Computed values

cubic gallium nitride (110)/SiGe (110) heterostructure
functional: r2SCAN+rVV10 with HSE06 band edges
valence-band edge of GaN above that of SiGe: -2.22 eV
conduction-band edge of GaN above that of SiGe: -0.23 eV

polar orthorhombic zirconia (110)/KHoS2 (10-14) heterostructure
functional: r2SCAN+rVV10 with HSE06 band edges
remark: 4f levels left out
valence-band edge of ZrO2 above that of KHoS2: -2.11 eV
conduction-band edge of ZrO2 above that of KHoS2: 0.21 eV

silver gallium sulfide (110)/magnesium silicon arsenide (110) heterostructure
functional: r2SCAN+rVV10
remark: not checked against measurements
valence-band edge of AgGaS2 above that of MgSiAs2: -0.48 eV
conduction-band edge of AgGaS2 above that of MgSiAs2: -0.35 eV

gallium antimonide (110)/zinc tin antimonide (110) heterostructure
functional: r2SCAN+rVV10 with HSE06 band edges
remark: not checked against measurements
valence-band edge of GaSb above that of ZnSnSb2: -0.06 eV
conduction-band edge of GaSb above that of ZnSnSb2: 0.19 eV

potassium selenide (111)/rhodium trifluoride (01-12) heterostructure
functional: r2SCAN+rVV10 with HSE06 band edges
valence-band edge of K2Se above that of RhF3: 0.87 eV
conduction-band edge of K2Se above that of RhF3: 0.63 eV

aluminum nitride (10-10)/Cu2HgSiS4 (110) heterostructure
functional: r2SCAN+rVV10 with HSE06 band edges
valence-band edge of AlN above that of Cu2HgSiS4: -1.92 eV
conduction-band edge of AlN above that of Cu2HgSiS4: 2.09 eV

lithium triborate (210)/zinc germanium nitride (010) heterostructure
functional: r2SCAN+rVV10 with HSE06 band edges
valence-band edge of LiB3O5 above that of ZnGeN2: -1.89 eV
conduction-band edge of LiB3O5 above that of ZnGeN2: 3.27 eV

lead sulfide (100)/InGaO3 (11-20) heterostructure
functional: r2SCAN+rVV10 with HSE06 band edges
valence-band edge of PbS above that of InGaO3: 2.61 eV

trigonal lanthanum oxide (0001)/indium fluoride (0001) heterostructure
functional: r2SCAN+rVV10 with HSE06 band edges
valence-band edge of La2O3 above that of InF3: 3.82 eV
conduction-band edge of La2O3 above that of InF3: 2.65 eV

Ba5Ta4O15 (0001)/BaMg2Bi2 (0001) heterostructure
functional: r2SCAN+rVV10 with HSE06 band edges
valence-band edge of Ba5Ta4O15 above that of BaMg2Bi2: -4.20 eV
conduction-band edge of Ba5Ta4O15 above that of BaMg2Bi2: -0.42 eV

aluminum phosphide (110)/yttrium oxyorthogermanate (20-1) heterostructure
functional: r2SCAN+rVV10 with HSE06 band edges
valence-band edge of AlP above that of Y2GeO5: 2.16 eV
conduction-band edge of AlP above that of Y2GeO5: -1.43 eV

Si2CN4 (100)/cubic cadmium selenide (110) heterostructure
functional: r2SCAN+rVV10 with HSE06 band edges
valence-band edge of Si2CN4 above that of CdSe: -1.40 eV
conduction-band edge of Si2CN4 above that of CdSe: 2.98 eV